At the DFT-HSE06 level, H interstitial close to the Si(001)/Si4O5N2 interface (2.5 Å into the Si from interface 2, bonded to 2 Si at charge +1, bonded to 1 Si at charge -1) (remark: one site in one model; a metastable level; its depth differs with its charge; this method missed its lab check; includes rebonding) shows an unrelaxed charge transition level (0 → +1, initial-state geometry) with respect to the valence band top of Si of 0.42 eV, a structural relaxation energy after vertical charging, q = 0 to q = +1 of 0.39 eV and a configuration-coordinate difference ΔQ between the +1 and 0 charge states of 6.2 amu^½ Å.